SrSnTe₂ (C2/m), (001) surface by r²SCAN => surface energy per unit area 0.3 J/m2
Bi3Rh3O11 (Pmn21), (001) surface by r²SCAN => surface energy per unit area 0.7 J/m2